elementary step SiH2Cl2* → SiHCl2* + H* on the Si termination of CoSi2(111) at 9.0 nm⁻² Cl precoverage, 1.12 nm² cell by harmonic transition-state theory on rev-vdW-DF2 (remark: this method missed its lab check on clean surfaces' barriers; the surface itself rearranges; the layer rearranges into a higher form than its reference, and a lower one may exist; may include a further rebuilding of the surface; a lower path may have been missed) → log₁₀ of the forward rate constant kf (s⁻¹) at 200 °C -10.0, log₁₀ of the forward rate constant kf (s⁻¹) at 300 °C -6.2, log₁₀ of the forward rate constant kf (s⁻¹) at 400 °C -3.5, lg(k_rev/s⁻¹) at 300 °C, site-normalised, unit coverages 2.7, log10 of the reactive sticking coefficient at 300 °C, neglecting site blocking by the layer -19.9
NiSi (nickel monosilicide) (space group No. 62), vacancy-mediated migration of Os, on Ni's site, paired with a vacancy of Ni, axes b < a < c by RPBE on r2SCAN geometries (remark: the same calculation in r2SCAN missed its lab check) → activation energy of diffusion at a fixed vacancy concentration 2.82 eV
Au (gold) (space group No. 225), substitutional Ar (Au site) at the 1/2⟨110⟩ dislocation of 60° character, Burgers vector 1/2⟨110⟩, line along ⟨110⟩, glide plane (111), one defect per 8.7 Å of line by RPBE on PBEsol geometries (remark: the same calculation in r2SCAN missed its lab check in other metals) → binding energy to the dislocation (positive = attractive) 0.57 eV
wurtzite AlN (space group P63mc), interstitial Fe, charge +1, 3 unpaired electrons by PBEsol (partly with r2SCAN force constants) + T-matrix (remark: not checked against measurements; the defect's scattering is probably a little low; a charged defect's resonance can depend on the cell's size; leaves out scattering by the defect's spin or reorientation) → lowest phonon scattering resonance frequency (sharp or broad) from phase-shift analysis 4.7 THz
ZnTe (zinc telluride), Sc on the Zn site by DD-RSH-CAM → nearest-neighbour Sc–Te distance, charge state +1 2.74 angstrom, off-center distance of the Sc dopant, charge state +1 0.10 angstrom, nearest-neighbour Sc–Te distance, charge state 0 2.78 angstrom, off-center distance of the Sc dopant, charge state 0 0.03 angstrom, nearest-neighbour Sc–Zn distance, charge state -1 2.69 angstrom, off-center distance of the Sc dopant, charge state -1 0.33 angstrom
Si(111) with one Cl on each top Si atom, etch step (*Si)2SiCl2 + F2(g) → (*Si)SiCl2F + *SiF (F2 breaking the Si-Si back bond; once the site has reacted with 1 Cl2), 1.15 nm² cell by r2SCAN+rVV10 (remark: an adsorbed atom starts beneath the surface; includes the strain of a crowded layer) → length of the new Si-F bond in the product (shorter of two) 1.58 Å, length of the new Si-F bond in the product (longer of two) 1.64 Å
ZrAl3 (zirconium trialuminide) (space group No. 139), D023 structure, in tension along [001], other stresses relaxed by r²SCAN → tensile modulus at low strain 209 GPa
a-InGaZnO4 at a low density of 4.75 g/cm³, O atom (bonded to 1 In and 2 Zn; 2.04 Å from the defect) at an O vacancy (charge +2; the missing O was bonded to 1 In and 3 Zn; nearest metals Zn at 2.0 Å, Zn at 2.5 Å, In at 2.5 Å, Zn at 2.9 Å and Zn at 3.2 Å) by HSE06 on r2SCAN geometries (remark: such values missed their lab check; a learned potential made the glass) → ¹⁷O QCC (C_Q) 5.15 MHz
reaction CH3* → CH2* + H* on Si-terminated NiSi2(111) precovered with 3.5 CH3 per nm², 1.15 nm² cell by rev-vdW-DF2 (remark: this method missed its lab check on clean surfaces' barriers) → transition-state energy relative to the adsorbed reactant 1.65 eV, reverse reaction barrier with respect to separately adsorbed products 0.78 eV, transition-state destabilisation relative to the clean surface, both energies referenced to the gas (positive = less stable) -0.04 eV
initially bare monoclinic WO3(001), after adsorbing 2.8 HBr per nm², 1.08 nm² cell by r2SCAN+rVV10 → mean Bader charge of added Br bonded to 1 W -0.46 e, mean length of the Br-W bonds formed by added Br with W coordination number 1 2.558 angstrom
the reaction SiFI* → SiI* + F* on Si-terminated HfSi(210) (axes b < c < a) by harmonic transition-state theory on RPBE//rev-vdW-DF2 → log₁₀ of the forward rate constant kf (s⁻¹) at 200 °C 8.2, log₁₀ of the forward rate constant kf (s⁻¹) at 300 °C 9.0, log₁₀ of the forward rate constant kf (s⁻¹) at 400 °C 9.6, lg(k_rev/s⁻¹) at 300 °C, site-normalised, unit coverages 6.4
the first transition state in the aqueous cleavage of the Si-O bond of Si(C(CH3)3)(OH)2-OSiH3 (a cluster model of a low-k film or a silane's monolayer) by HF2⁻, 3 further explicit waters, etchant at 1 mol/L, associative path; at this point: Si-F forms by ωB97M-V/SMD//B3LYP-D4 → Si(central)–O(leaving) Wiberg index 0.64, q_IAO(central Si) 1.76 e, q_IAO(leaving O) -1.02 e, Si-F WBO (bond being formed) 0.21
hydroxylated m-HfO2(001) at a bridging OH coverage of 7.6 nm⁻², C atom (bonded to 2 H, C and S) of intact adsorbed EtSH, coverage 0.95 per nm² by PBEsol ΔSCF on r2SCAN+rVV10 geometries (remark: not checked against measurements) → core-level binding-energy shift of C 1s with respect to C bonded to 2 H, C and S in EtSH vapor -0.74 eV
B_C + H near the 4H-SiC/SiO2 interface (polar faces), 3.8 Å into the 4H-SiC from interface 1, the Si face, (0001), of 4H-SiC against SiO2 by HSE (remark: one site in one model; not checked against measurements) → E_bind(H) w.r.t. H_i 7.0 Å into 4H-SiC, positive if bound, EF at VBM(4H-SiC) 1.04 eV, Eb (positive = bound) vs. H_i at 7.0 Å depth in 4H-SiC, EF = (EV + EC)/2 of 4H-SiC 1.67 eV
amorphous 1:3:2 indium-gallium-zinc oxide, O atom (bonded to 2 Ga and 1 Zn; 3.27 Å from the defect) at an O vacancy holding one H (charge +1; as H on metal; the missing O was bonded to 2 Ga and 1 Zn; nearest metals Ga at 1.8 Å, Zn at 2.0 Å, Ga at 2.8 Å, Zn at 3.3 Å and Ga at 3.5 Å) by r²SCAN (remark: such values missed their lab check; a learned potential made the glass; includes a lasting rearrangement of the glass) → ¹⁷O QCC (C_Q) 5.87 MHz, EFG asymmetry parameter η 0.18
CH3N(CH2)NH* → CH3N(CH)NH* + H* on Pt(111) by harmonic transition-state theory on r2SCAN+rVV10//rev-vdW-DF2 (remark: the same calculation in rev-vdW-DF2 missed its lab check on barriers) → log₁₀ of the forward rate constant kf (s⁻¹) at 200 °C 7.5, log₁₀ of the forward rate constant kf (s⁻¹) at 300 °C 8.8, log₁₀ of the forward rate constant kf (s⁻¹) at 400 °C 9.7, lg(k_rev/s⁻¹) at 300 °C, site-normalised, unit coverages 6.3
amorphous 4:1:1 indium-gallium-zinc oxide, In atom (bonded to 6 O at 2.14 to 2.25 Å), defect-free, quenched sample 5 by HSE06 on r2SCAN geometries (remark: such values missed their lab check, which had only other elements; a learned potential made the glass) → ¹¹⁵In quadrupolar coupling constant C_Q 162 MHz
intermediate in the aqueous cleavage of the Si-H bond of SiH-H on an edge of a ten-atom cage cut from silicon and capped with H, as on a (100) face (a cluster model of silicon) by water (helped by NH3), 3 further explicit waters, etchant at 1 mol/L, associative path; at this point: adduct by B3LYP-D4/C-PCM → Si-H bond distance (bond to the leaving group) 1.492 angstrom, new-bond length d(Si–O) 1.833 angstrom, angle between the newly bound group and the leaving group at the reaction center 94 deg
bare TiN(100) surface, N atom (in C2H6N; bonded to 2 C, and to Ti of the surface) of the adsorbed product of the step W(NtBu)2(NMe2)2 → W(NtBu)2(NMe2)* + NMe2*, coverage 0.86 per nm² by r2SCAN ΔSCF on r2SCAN+rVV10 geometries (remark: its lab check passed, but had no case like this; the product may have lower forms) → N 1s core-level binding energy (CLBE, Fermi-level reference, aligned to one measured peak) 397.86 eV, binding energy offset of the nitrogen 1s photoemission peak from the substrate's own peak 0.64 eV, initial-state contribution to the N 1s core-level shift relative to the substrate peak -0.36 eV, core-hole screening contribution to the N 1s BE shift relative to the substrate signal 1.00 eV
heavily doped InP (F-43m) with 1.56% substitution of P by N ([N] = 3.1×10²⁰ cm⁻³), periodic array of neutral dopants, at the undoped r2SCAN+rVV10 lattice, no spin-orbit coupling by LAK on r2SCAN geometries (remark: not checked against measurements) → number of mobile carriers per dopant in the bands of the host 0.00
RhSi (rhodium monosilicide) (space group No. 62), W on the Si site by PBEsol on r2SCAN geometries (remark: not checked against measurements) → W impurity formation energy, referenced to bulk W and bulk Si 3.87 eV
clean zb ZnS(110) slab, etch step HF(g) → F (on 1 Zn) + H (on 1 S), with the surface's Zn-S parted (HF splitting its H-F bond, starting over Zn and S), 1.22 nm² cell by RPBE//r2SCAN+rVV10 (remark: not checked against measurements; the product is barely a minimum) → Ea,rev 0.01 eV
Si28B6P4O75 model of BPSG with three B and two P for every 14 Si, reaction Si-O + HCl → Si-Cl + H-O of one molecule with one Si-O bond, at one 1.61 Å bond picked for a low transition state, with the attacked Si bonded to 4 O, and the leaving O to 2 Si at an angle of 140° to the bond, in the product by r2SCAN+rVV10 (remark: the glass is a bond-switching model; the attacked bond doesn't fully break) → Bader effective charge of the Si being attacked 3.22 e, leaving O Bader charge -1.57 e, Bader charge of the chlorine from the molecule -0.76 e, Bader charge of the transferred hydrogen 0.70 e
GaN (gallium mononitride), As on the N site adjacent to Cd on the Ga site, charge 0, spin 1/2, about Cs symmetry, nucleus: N with 3 Ga at 1.90 to 1.92 Å and 1 Cd at 2.12 Å, 3.47 Å from the atom with the most spin, mean of 3 alike by r2SCAN on HSE06 geometries → ¹⁴N nuclear quadrupole coupling constant -0.70 MHz, Voronoi atomic spin population ρ 0.071 electrons
MgO (magnesium monoxide), As at an interstitial site, charge -1, no free-carrier scattering by HSE06 (partly with r2SCAN force constants) + T-matrix and Boltzmann transport (remark: the same calculation in r2SCAN missed its lab check on dopants that give free carriers; the defect's scattering is probably a little low) → κL at 300 K with 1 × 10¹⁷ defects/cm³ 54.8 W/m-K, phonon heat conductivity for 1 × 10¹⁸ defects per cubic centimetre at 300 K 54.1 W/m-K, lattice thermal conductivity at 300 K for a defect concentration of 1 × 10¹⁹ cm⁻³ 48.7 W/m-K, lattice heat conductivity for 1 × 10²⁰ defects per cubic centimetre at 300 K 28.8 W/m-K, lattice thermal conductivity at 300 K for a defect concentration of 1 × 10²¹ cm⁻³ 9.56 W/m-K
ZrN (zirconium(III) nitride) (space group No. 225), in compression along [100], other stresses relaxed by r²SCAN (remark: past the first instability in r2SCAN) → lowest normal-mode frequency of a small supercell at 14% compression strain (center-of-mass translations omitted, negative for an unstable mode) -6.05 THz, lowest normal-mode frequency of a small supercell at 22% compression strain (center-of-mass translations omitted, negative for an unstable mode) -27.65 THz
cleavage of SiH2I2* into SiH2I* + I* on a tetragonal MoSi2(112) slab terminated by Si and pre-covered by 1.8 C6H6 per nm², 1.65 nm² cell by rev-vdW-DF2 (remark: this method missed its lab check on clean surfaces' barriers; an adsorbed state may be short-lived) → reverse reaction barrier with respect to separately adsorbed products 1.49 eV
β-Ga2O3(010), hydroxylated, terminal OH 5.8 nm⁻², bridging OH 5.8 nm⁻², reaction O-SnMe3* + H2O → O-SnMe2(OH)* + CH4 (co-reactant's ligand exchange; following O-H* + SnMe4 → O-SnMe3* + CH4; the grafted Sn is bonded to one O of the surface), 1.37 nm² cell by HSE06-D3(BJ)//r2SCAN+rVV10 (remark: r2SCAN+rVV10 missed its lab check on barriers) → barrier height referenced to the adsorbed state 1.48 eV, transition-state energy relative to the separated reactants 0.63 eV, reverse activation barrier measured from the adsorbed final state 1.67 eV
the aqueous oxidation of the Si-Si bond of SiH(OH)-Si on an edge of a ten-atom cage cut from silicon and capped with H, as on a (100) face (a cluster model of silicon) by H2O2 with HCl, 3 further explicit waters, etchant at 1 mol/L, its parts already together, multistep oxidation by r2SCAN-D4/SMD//B3LYP-D4 (remark: this method missed its lab check) → Gibbs free energy of the reactant complex relative to the separated reactants at 25 °C 14.9 kJ/mol, G(adduct intermediate) − G(separated reactants) at 25 °C 52.5 kJ/mol, G(TS2) − G(separated reactants) at 25 °C (TS2: Si–O formation, Si–Si and O–O cleavage, 2 H transfers) 74.5 kJ/mol, Gibbs free energy of the product complex relative to the separated reactants at 25 °C -487.2 kJ/mol
monoclinic ZrO2 (P21/c) alloyed with Ba and W at 3.12% and 3.12% of the metal sites, respectively, stress-free, one quasi-random Zr30BaWO64 cell by HSE (remark: not checked against measurements) → calculated bandgap energy (counting any defect levels) 3.8 eV
amorphous indium gallium oxide with an atomic In:Ga ratio of 2:1, O atom (bonded to 3 In and 1 Ga; 3.83 Å from the defect) at an O vacancy holding one H (charge -1; as H on metal; the missing O was bonded to 1 In and 2 Ga; nearest metals In at 1.7 Å, Ga at 1.9 Å, Ga at 2.4 Å, In at 3.2 Å and Ga at 3.4 Å) by HSE06 on r2SCAN geometries (remark: such values missed their lab check; a learned potential made the glass; it may ionize in a larger cell; metals trap two of the electrons, and in HSE06 such forms are almost never as stable as charge +1) → ¹⁷O QCC (C_Q) -2.96 MHz
monoclinic ZrO2 (space group P21/c), Sc on Zr's site next to interstitial H, charge -1, spin 1/2, about C1 symmetry, nucleus: Zr with 7 O at 2.09 to 2.26 Å, 3.35 Å from the atom with the most spin by DD-PBE0 on HSE06 geometries (remark: hardly checked against measurements for such a metal; this charge is never the stable one; much of the isotropic part may be the PAW potential's error; the isotropic part is numerically unsure by about 3 MHz; the orbital term is left out, and may be large; the isotropic part lacks core polarization) → isotropic ⁹¹Zr HFCC 27.5 MHz